Simulation summary

Calculations on TiZrBr<sub>8</sub> (P2) (on the lattice of HfZrBr8) with HSE06+D3 yield a lowest optical phonon at the zone centre (negative if imaginary) of 20.65 cm⁻¹.
With DFT (LDA), we obtain for Sc2SSe2 (R-3m) a lowest optical phonon at the zone centre (negative if imaginary) of 72.94 cm⁻¹.